Simulation summary

Task: estimate the HSE06 result for Si_2O≡Si dangling bond near the Si(001)/HfSiO$_4$ interface (0.7 Å into the Si from interface 1, the upper (001) face of Si against HfSiO4, total charge 0, reaction: Si• + H2O → Si-OH + H) (remark: one path at one site in one model; the released atom ends up bonded, not free; not checked against measurements).
Answer: final-state energy relative to the isolated neutral dangling bond and gas-phase H$_2$O -0.51 eV